{"compound": "Au2YP2", "space_group": "I4/mmm, no. 139", "method": "SevenNet-l3i5 (machine-learned potential)", "minimum optical phonon frequency ω_min at the Γ point (imaginary modes negative) [cm^-1]": -56.60}
{"compound": "orthorhombic Ca2Si", "space_group": "Pnma", "system": "+3.6% shear strain between [100] and [010]", "method": "DFT (PBEsol)", "minimum optical phonon frequency ω_min at the Γ point (imaginary modes negative) [cm^-1]": 93.03}
{"compound": "LiKH2S2", "space_group": "P-4m2, no. 115", "system": "external pressure of 16 GPa", "method": "DFT (PBEsol)", "minimum optical phonon frequency ω_min at the Γ point (imaginary modes negative) [cm^-1]": -493.2}
{"compound": "RuCoGeSi", "space_group": "Pmn2_1, no. 31", "method": "MACE-MPA-0 (machine-learned potential)", "minimum optical phonon frequency ω_min at the Γ point (imaginary modes negative) [cm^-1]": 100.0}
{"compound": "PdAg2H4", "space_group": "I4/mmm, no. 139", "method": "DFT (LDA)", "minimum optical phonon frequency ω_min at the Γ point (imaginary modes negative) [cm^-1]": -341.0}
{"compound": "ScPO4", "space_group": "I-4, no. 82", "system": "+2.4% equibiaxial strain in (001)", "method": "DFT (PBE)", "minimum optical phonon frequency ω_min at the Γ point (imaginary modes negative) [cm^-1]": 47.91}
{"compound": "Ti2CN", "space_group": "P4/mmm, no. 123", "system": "+1.6% uniaxial deformation along [100], cell otherwise fixed", "method": "PET-MAD-S 1.6 (machine-learned potential)", "minimum optical phonon frequency ω_min at the Γ point (imaginary modes negative) [cm^-1]": 247.5}
{"compound": "Hf2Ti3B2C3", "space_group": "Cm", "method": "PET-OMat-S (machine-learned potential)", "minimum optical phonon frequency ω_min at the Γ point (imaginary modes negative) [cm^-1]": 153.6}
{"compound": "RbN2", "space_group": "I4/mmm, no. 139", "system": "-0.75% equibiaxial strain in (100)", "method": "DFT (LDA)", "minimum optical phonon frequency ω_min at the Γ point (imaginary modes negative) [cm^-1]": 192.4}
{"compound": "HfSiCSn", "space_group": "P3m1, no. 156", "method": "PET-OMat-S (machine-learned potential)", "minimum optical phonon frequency ω_min at the Γ point (imaginary modes negative) [cm^-1]": 60.68}
{"compound": "PtNi3SiGe3", "space_group": "Pm", "method": "MACE-MPA-0 (machine-learned potential)", "minimum optical phonon frequency ω_min at the Γ point (imaginary modes negative) [cm^-1]": 79.79}
{"compound": "Cd3S2Se", "space_group": "P3m1, no. 156", "method": "PET-MAD-S 1.6+D3(BJ) (machine-learned potential)", "minimum optical phonon frequency ω_min at the Γ point (imaginary modes negative) [cm^-1]": 31.15}
{"compound": "Ge2Si", "space_group": "Imm2, no. 44", "method": "PET-MAD-S 1.6 (machine-learned potential)", "minimum optical phonon frequency ω_min at the Γ point (imaginary modes negative) [cm^-1]": 91.05}
{"compound": "ordered CsCl0.5I0.5", "space_group": "R-3m, no. 166", "method": "RPBE", "minimum optical phonon frequency ω_min at the Γ point (imaginary modes negative) [cm^-1]": 33.36}
{"compound": "rutile HfO2", "space_group": "P4_2/mnm, no. 136", "system": "+3% equibiaxial strain in (001)", "method": "DFT (PBE)", "minimum optical phonon frequency ω_min at the Γ point (imaginary modes negative) [cm^-1]": 95.84}
{"compound": "cubic GaN", "system": "under biaxial strain of +3% in the (001) plane, other dimensions fixed", "method": "DFT (r2SCAN)", "minimum optical phonon frequency ω_min at the Γ point (imaginary modes negative) [cm^-1]": 495.0, "direction-averaged optical dielectric constant": 5.846, "measured": "unstrained GaN (zinc blende, F-43m): electronic permittivity 5.35 (single crystal, 300 K)"}
{"compound": "SnAl2CaO6", "space_group": "R-3, no. 148", "system": "external pressure of 3 GPa", "method": "DFT (PBEsol)", "minimum optical phonon frequency ω_min at the Γ point (imaginary modes negative) [cm^-1]": 156.5, "direction-averaged optical dielectric constant": 3.216, "n_avg (long-wavelength limit, mean over directions)": 1.793, "refractive index difference ne − no": -0.113}
{"compound": "Al2YLaO6", "space_group": "R32, no. 155", "method": "SevenNet-0+D3(BJ) (machine-learned potential)", "minimum optical phonon frequency ω_min at the Γ point (imaginary modes negative) [cm^-1]": -91.24}
{"compound": "alpha-Ti", "space_group": "P6_3/mmc, no. 194", "system": "+1% equibiaxial strain in (0001)", "method": "DFT (r2SCAN)", "minimum optical phonon frequency ω_min at the Γ point (imaginary modes negative) [cm^-1]": 149.6}
{"compound": "Al4As3Sb", "space_group": "Cm", "method": "MACE-MPA-0 (machine-learned potential)", "minimum optical phonon frequency ω_min at the Γ point (imaginary modes negative) [cm^-1]": 70.82}
{"compound": "monoclinic InSe", "system": "+0.75% equibiaxial strain in (010)", "method": "PET-OMAD-S+D3(BJ) (machine-learned potential)", "minimum optical phonon frequency ω_min at the Γ point (imaginary modes negative) [cm^-1]": 41.43}
{"compound": "ordered W0.75Mo0.25O3", "space_group": "Pmm2, no. 25", "method": "PET-MAD-S 1.6 (machine-learned potential)", "minimum optical phonon frequency ω_min at the Γ point (imaginary modes negative) [cm^-1]": -155.6}
{"compound": "NbSi7C8", "space_group": "P3m1, no. 156", "method": "PET-OMAD-S (machine-learned potential)", "minimum optical phonon frequency ω_min at the Γ point (imaginary modes negative) [cm^-1]": 26.82}
{"compound": "NbTaK2O6", "space_group": "P4/mmm, no. 123", "system": "external pressure of 2 GPa", "method": "DFT (PBEsol)", "minimum optical phonon frequency ω_min at the Γ point (imaginary modes negative) [cm^-1]": -149.0, "direction-averaged optical dielectric constant": 5.960}
{"compound": "Cu2Ni2Ir", "space_group": "I4/mmm, no. 139", "method": "PET-OMat-S (machine-learned potential)", "minimum optical phonon frequency ω_min at the Γ point (imaginary modes negative) [cm^-1]": 83.76}
{"compound": "SnPtS4", "space_group": "P2/m", "method": "PET-OMat-S+D3(BJ) (machine-learned potential)", "minimum optical phonon frequency ω_min at the Γ point (imaginary modes negative) [cm^-1]": 102.2}
{"compound": "ordered Sn0.125Si0.375Ge0.5", "space_group": "P-4m2, no. 115", "system": "uniaxially strained by -0.8% along [001]", "method": "DFT (PBE)", "minimum optical phonon frequency ω_min at the Γ point (imaginary modes negative) [cm^-1]": 54.81}
{"compound": "ScAl3N4", "space_group": "Pmm2", "system": "on the lattice of GaAl3N4", "method": "DFT (PBE)", "minimum optical phonon frequency ω_min at the Γ point (imaginary modes negative) [cm^-1]": 173.5}
{"compound": "CdI2-type HfSe2", "system": "-4.5% equibiaxial strain in (0001)", "method": "optB86b-vdW", "minimum optical phonon frequency ω_min at the Γ point (imaginary modes negative) [cm^-1]": 111.0}
{"compound": "Be3ZnTe4", "space_group": "R3m", "method": "DFT (PBEsol)", "minimum optical phonon frequency ω_min at the Γ point (imaginary modes negative) [cm^-1]": 43.50, "direction-averaged optical dielectric constant": 7.864, "n_avg (long-wavelength limit, mean over directions)": 2.804, "refractive index difference ne − no": 0.018}
{"compound": "AlGa7As6Sb2", "space_group": "Pm, no. 6", "method": "GFN1-xTB (tight binding)", "minimum optical phonon frequency ω_min at the Γ point (imaginary modes negative) [cm^-1]": 18.07}
{"compound": "ordered HfS0.5Se1.5", "space_group": "P3m1, no. 156", "method": "PBE+D3(BJ)", "minimum optical phonon frequency ω_min at the Γ point (imaginary modes negative) [cm^-1]": 23.62}